{"formula": "Y₃Zn₃Al₂", "sg": "Cmcm", "xc": "r²SCAN", "normalized volume derivative of the magnetic moment, (V/M)(dM/dV)": 1.38, "modulus of hydrostatic compression [GPa]": 73.2}
{"formula": "Ag3IrO4", "sg": "P4122", "xc": "HSE06", "size of the largest magnetic moment inside any iridium atomic sphere [μB]": 0.82, "size of the largest magnetic moment inside any oxygen atomic sphere [μB]": 0.17}
{"formula": "Tl₂MoF₅", "sg": "C2/c", "xc": "r2SCAN+U", "effective mass of holes in the b direction [m0]": 6.3, "hole effective mass at 9 degrees from the crystallographic a direction [m0]": 8.8, "hole effective mass m_h* at 9° from the (001) normal [m0]": 35}
{"formula": "Cu₄AuAl", "sg": "C2/m", "xc": "r²SCAN", "imaginary part of the interband dielectric function at 3 eV": 9.4, "imaginary part of the interband dielectric function at 5 eV": 5.2}
{"formula": "CaPtAl₂", "sg": "Cmcm", "xc": "r²SCAN", "5d orbital population per Pt atom (occupied states)": 9.1, "occupied Pt 5d band centre relative to E_F [eV]": -4.10, "3p orbital population per Al atom (occupied states)": 2.4, "occupied Al 3p band centre relative to E_F [eV]": -2.98}
{"formula": "CaAg₇Ga₅", "sg": "Imm2", "xc": "r²SCAN", "unscreened free-carrier plasma energy ħω_p [eV]": 4.86, "minimum unscreened plasma energy over polarizations [eV]": 3.70, "first (lowest) plasmon energy [eV]": 10.70, "−ε_1/ε_2 at 633 nm": 0.84, "solar absorptance of an opaque sample [%]": 25, "T_lum (film thickness 10 nm) [%]": 21}
{"formula": "SrCdAsF", "sg": "P4/nmm", "xc": "r²SCAN", "2p orbital population per F atom (occupied states)": 5.8, "F 2p-band center vs. VBM (occupied states) [eV]": -6.04}
{"formula": "Fr4As2O5", "sg": "Cm", "xc": "r2SCAN+rVV10", "ΔE_f [eV atom⁻¹]": -1.67}